Simulation summary

Within rev-vdW-DF2, Hf in place of one Si atom 4.1 Å below the Si-terminated NbSi2(10-12) surface (remark: this method missed its lab check on pure metals) is found to have a substitutional formation energy E_form (Hf supplied by solid hafnium, Si removed to solid silicon) of 1.45 eV.
Within rev-vdW-DF2, substitutional Ni at the Co site 0.2 Å below the Al/Co-terminated CoAl(110) surface (remark: this method missed its lab check on pure metals) is found to have a substitution energy (Ni taken from ferromagnetic solid Ni, Co returned to ferromagnetic solid Co) of -0.54 eV and a segregation energy E_seg with respect to the same type of site at a depth of 4.1 Å (negative if this site is favoured) of -0.50 eV.
N in place of one Ru atom 3.0 Å below the Ru(10-10) surface (N relaxes off the site) was studied in rev-vdW-DF2 (remark: this method missed its lab check on pure metals), where its E_form(N_Ru) with respect to NH3(g) − 3/2 H2(g) and solid Ru equals 3.99 eV and its segregation energy E_seg with respect to the same type of site at a depth of 4.6 Å (negative if this site is favoured) equals -0.05 eV.
Within BEEF-vdW on rescaled rev-vdW-DF2 geometries, Ru in place of one Mo atom 0.7 Å below the stepped Mo(321) surface (remark: the same calculation in rev-vdW-DF2 missed its lab check on pure metals) is found to have a substitutional formation energy E_form (Ru supplied by solid ruthenium, Mo removed to solid molybdenum) of -0.02 eV and a segregation energy E_seg with respect to the same type of site at a depth of 4.0 Å (negative if this site is favoured) of -0.52 eV.
Within RPBE on rescaled rev-vdW-DF2 geometries, a single Ge_Ir defect on a site 0.7 Å under the stepped (211) surface of Ir (remark: the same calculation in rev-vdW-DF2 missed its lab check on pure metals) is found to have a substitutional formation energy E_form (Ge supplied by solid germanium, Ir removed to solid iridium) of -0.91 eV and a segregation energy E_seg with respect to the same type of site at a depth of 4.6 Å (negative if this site is favoured) of -1.50 eV.
Within BEEF-vdW on rescaled rev-vdW-DF2 geometries, Ga in place of one Si atom 2.7 Å below the Si-terminated hexagonal MoSi2(10-11) surface (remark: the same calculation in rev-vdW-DF2 missed its lab check on pure metals) is found to have an E_form(Ga_Si) with respect to GaH3(g) − 3/2 H2(g) and solid Si of -0.76 eV and a segregation energy E_seg with respect to the same type of site at a depth of 4.5 Å (negative if this site is favoured) of 0.00 eV.
N-terminated ε-TaN(10-11) with one Ta atom 3.3 Å below the surface replaced by Cl was studied in r2SCAN+rVV10 on rescaled rev-vdW-DF2 geometries (remark: the same calculation in rev-vdW-DF2 missed its lab check on pure metals), where its E_f(Cl_Ta) vs. HCl(g) − 0.5 H2(g) and solid Ta equals 6.63 eV.
Within rev-vdW-DF2, P in place of one Ti atom 4.2 Å below the Al-terminated γ-TiAl(110) surface (indices of the four-atom cell) (remark: this method missed its lab check on pure metals) is found to have an E_form(P_Ti) with respect to PH3(g) − 3/2 H2(g) and solid Ti of -0.56 eV.
Cu(110) with one Cu atom 2.5 Å below the surface replaced by Mo was studied in rev-vdW-DF2 (remark: this method missed its lab check on pure metals), where its substitutional formation energy E_form (Mo supplied by solid molybdenum, Cu removed to solid copper) equals 1.74 eV and its segregation energy E_seg with respect to the same type of site at a depth of 3.7 Å (negative if this site is favoured) equals 0.01 eV.
substitutional Ir at the Si site 4.9 Å below the Ni/Si-terminated NiSi(111) surface (b < a < c setting) was studied in r2SCAN+rVV10 on rescaled rev-vdW-DF2 geometries (remark: the same calculation in rev-vdW-DF2 missed its lab check on pure metals), where its substitutional formation energy E_form (Ir supplied by solid iridium, Si removed to solid silicon) equals 2.17 eV.
substitutional Ti at the Si site 3.8 Å below the Co/Si-terminated CoSi2(110) surface was studied in BEEF-vdW on rescaled rev-vdW-DF2 geometries (remark: the same calculation in rev-vdW-DF2 missed its lab check on pure metals), where its substitutional formation energy E_form (Ti supplied by solid titanium, Si removed to solid silicon) equals -0.25 eV.
Hf in place of one Si atom 4.4 Å below the Si-terminated C54-TiSi2(111) surface (axes a < b < c) was studied in rev-vdW-DF2 (remark: this method missed its lab check on pure metals; the clean surface is partly reconstructed), where its substitutional formation energy E_form (Hf supplied by solid hafnium, Si removed to solid silicon) equals 1.20 eV.
Within PBEsol on r2SCAN geometries, substitutional Cu on the Ta site in amorphous Ta2N (sample mean, one value per site) (remark: not checked against measurements; a learned potential made the glass) is found to have a substitutional formation energy referenced to bulk Cu and bulk Ta of 1.66 eV.
one Cu atom replacing one Al atom 2.3 Å under the Al-terminated (001) face of theta-phase CuAl2 was studied in r2SCAN+rVV10 on rescaled rev-vdW-DF2 geometries (remark: the same calculation in rev-vdW-DF2 missed its lab check on pure metals), where its substitutional formation energy E_form (Cu supplied by solid copper, Al removed to solid aluminum) equals 0.29 eV and its segregation energy E_seg with respect to the same type of site at a depth of 4.7 Å (negative if this site is favoured) equals -0.05 eV.
Ru in place of one N atom 4.3 Å below the TiN(100) surface was studied in BEEF-vdW on rescaled rev-vdW-DF2 geometries (remark: the same calculation in rev-vdW-DF2 missed its lab check on pure metals), where its substitution energy (Ru taken from solid Ru, N returned to gaseous NH3 minus 3/2 H2) equals 7.15 eV.
Within BEEF-vdW on rescaled rev-vdW-DF2 geometries, substitutional I at the Co site 3.0 Å below the Co/Si-terminated CoSi(100) surface (I shifts off the site during geometry optimization) (remark: the same calculation in rev-vdW-DF2 missed its lab check on pure metals; the clean slab may be magnetic; metastable, as a structure with a displaced host atom lies over 1 eV lower) is found to have a ΔE_sub for μ(I) = E(HI gas) − ½ E(H2 gas) and μ(Co) = E(FM solid Co) of 7.40 eV.
Within r2SCAN+rVV10 on rescaled rev-vdW-DF2 geometries, the N_Ta defect 1.2 Å beneath the Si-terminated (10-12) surface of TaSi2 (N shifts off the site during geometry optimization) (remark: the same calculation in rev-vdW-DF2 missed its lab check on pure metals) is found to have an E_form(N_Ta) with respect to NH3(g) − 3/2 H2(g) and solid Ta of 3.57 eV and a segregation energy E_seg with respect to the same type of site at a depth of 4.2 Å (negative if this site is favoured) of -1.71 eV.
Within r2SCAN+rVV10 on rescaled rev-vdW-DF2 geometries, O substituting for one Si atom at a depth of 0.4 Å in Si-terminated ZrSi2(021) (axes c < a < b, O relaxes off the site) (remark: the same calculation in rev-vdW-DF2 missed its lab check on pure metals) is found to have a substitution energy of O for Si (O referenced to gas-phase H2O minus H2, Si to solid Si) of -0.95 eV and a segregation energy E_seg with respect to the same type of site at a depth of 5.3 Å (negative if this site is favoured) of -2.84 eV.
Within BEEF-vdW on rescaled rev-vdW-DF2 geometries, substitutional C at the Sc site 4.9 Å below the Al/Sc-terminated Al3Sc(111) surface (C shifts off the site during geometry optimization) (remark: the same calculation in rev-vdW-DF2 missed its lab check on pure metals) is found to have a substitution energy of C for Sc (C referenced to gas-phase CH4 minus 2 H2, Sc to solid Sc) of 4.75 eV.
Ge in place of one Rh atom 3.7 Å below the Rh(100) surface was studied in r2SCAN+rVV10 on rescaled rev-vdW-DF2 geometries (remark: the same calculation in rev-vdW-DF2 missed its lab check on pure metals), where its substitutional formation energy E_form (Ge supplied by solid germanium, Rh removed to solid rhodium) equals -0.67 eV.
substitutional Rh on the W site in amorphous Ru46W28N26 (sample mean, one value per site) was studied in r2SCAN (remark: not checked against measurements; a learned potential made the glass; only 2 sites gave a value), where its substitutional formation energy referenced to bulk Rh and bulk W equals 0.89 eV.
Within BEEF-vdW on rescaled rev-vdW-DF2 geometries, W(100) with one W atom 3.1 Å below the surface replaced by S (remark: the same calculation in rev-vdW-DF2 missed its lab check on pure metals) is found to have a substitution energy of S for W (S referenced to gas-phase H2S minus H2, W to solid W) of 2.34 eV and a segregation energy E_seg with respect to the same type of site at a depth of 4.6 Å (negative if this site is favoured) of -0.68 eV.
one F atom filling a single W vacancy 3.1 Å beneath the Si-terminated (112) facet of tetragonal-phase WSi2 (F shifts off the site during geometry optimization) was studied in RPBE on rescaled rev-vdW-DF2 geometries (remark: the same calculation in rev-vdW-DF2 missed its lab check on pure metals), where its E_f(F_W) vs. HF(g) − 0.5 H2(g) and solid W equals 3.35 eV and its segregation energy E_seg with respect to the same type of site at a depth of 5.1 Å (negative if this site is favoured) equals -0.68 eV.
Sb substituting for one Si atom at a depth of 3.2 Å in Si-terminated Mo3Si(110) was studied in rev-vdW-DF2 (remark: this method missed its lab check on pure metals), where its E_form(Sb_Si) with respect to SbH3(g) − 3/2 H2(g) and solid Si equals 0.38 eV.
substitutional S at the Ni site 0.2 Å below the Al/Ni-terminated NiAl(110) surface (S shifts off the site during geometry optimization) was studied in rev-vdW-DF2 (remark: this method missed its lab check on pure metals), where its substitution energy E_sub with μ_S = E(H2S) − E(H2) in the gas phase and μ_Ni from FM bulk Ni equals -0.80 eV and its segregation energy E_seg with respect to the same type of site at a depth of 4.2 Å (negative if this site is favoured) equals -3.12 eV.
Within BEEF-vdW on rescaled rev-vdW-DF2 geometries, As in place of one Ti atom 2.2 Å below the Ti(0001) surface (remark: the same calculation in rev-vdW-DF2 missed its lab check on pure metals; magnetic, but relaxed without spin) is found to have an E_form(As_Ti) with respect to AsH3(g) − 3/2 H2(g) and solid Ti of -2.07 eV and a segregation energy E_seg with respect to the same type of site at a depth of 4.5 Å (negative if this site is favoured) of 0.31 eV.
Within BEEF-vdW on rescaled rev-vdW-DF2 geometries, Mg substituting for one Al atom at a depth of 5.4 Å in Al-terminated Al3Ti(110) (remark: the same calculation in rev-vdW-DF2 missed its lab check on pure metals) is found to have a substitutional formation energy E_form (Mg supplied by solid magnesium, Al removed to solid aluminum) of 1.13 eV.
Within BEEF-vdW on rescaled rev-vdW-DF2 geometries, Cl in place of one Si atom 1.4 Å below the Si-terminated MnP-type RhSi(011) surface (axes b < a < c) (remark: the same calculation in rev-vdW-DF2 missed its lab check on pure metals; metastable, as the impurity lies over 1 eV lower away from the site) is found to have an E_f(Cl_Si) vs. HCl(g) − 0.5 H2(g) and solid Si of 3.20 eV and a segregation energy E_seg with respect to the same type of site at a depth of 4.2 Å (negative if this site is favoured) of -0.36 eV.
a single Cl-for-Ni substitution (site depth 3.8 Å) in Ni-terminated δ-Ni2Si(100) (off-site relaxation of Cl, indices for a cell with b < a < c) was studied in rev-vdW-DF2 (remark: this method missed its lab check on pure metals; the clean slab may be magnetic), where its ΔE_sub for μ(Cl) = E(HCl gas) − ½ E(H2 gas) and μ(Ni) = E(FM solid Ni) equals 4.08 eV.
Within BEEF-vdW on rescaled rev-vdW-DF2 geometries, Ag in place of one Si atom in the top plane of the Si-terminated NiSi2(111) surface (remark: the same calculation in rev-vdW-DF2 missed its lab check on pure metals) is found to have a substitutional formation energy E_form (Ag supplied by solid silver, Si removed to solid silicon) of 0.53 eV and a segregation energy E_seg with respect to the same type of site at a depth of 4.6 Å (negative if this site is favoured) of -0.17 eV.
Within rev-vdW-DF2, Al(111) with one Al atom 4.7 Å below the surface replaced by Ta (remark: this method missed its lab check on pure metals) is found to have a substitutional formation energy E_form (Ta supplied by solid tantalum, Al removed to solid aluminum) of -0.83 eV.
substitutional W on the Cu site in amorphous Cu50Ta50 (sample mean, one value per site) was studied in RPBE on r2SCAN geometries (remark: not checked against measurements; a learned potential made the glass; only 2 sites gave a value), where its substitutional formation energy referenced to bulk W and bulk Cu equals 0.59 eV.